r2SCAN gives an isolated sheet of Bi2SbGaTe6 an EA of 4.88 eV. HSE06 predicts that the orthorhombic Sr2Pb (0 0 1) surface (space group Pnma) (10.1 Å film) has an EA of 2.48 eV.